DFT results

compound, case, theory, change in TiCl height from 0 to 153.86 fs [angstrom], change in TiCl height from 0 to 201.58 fs [angstrom]
"initially bare TiN(100), then modified (added Cl: 1.4 per nm²)", "recoil ejection of TiCl from the surface, kick along the outward normal to the group TiCl as a whole, which has 5 Ti-N bonds to the surface and whose Ti lies 2.35 Å below the highest atom, 0.71 nm² cell at 0 K, one trajectory after a recoil of 8.739 eV", r²SCAN molecular dynamics, 3.53, 4.00